At the PBEsol level, Ti2RhPtCu2Al2 (P-4m2) shows a density of states within about 0.4 eV of the Fermi energy of 0.555 states/eV per atom.
At the LDA level, In3GaAl4N8 (P3m1, #156) shows a calculated largest gap near E_F of 0.355 eV and a calculated E_gap (HOMO-LUMO) of 0.355 eV.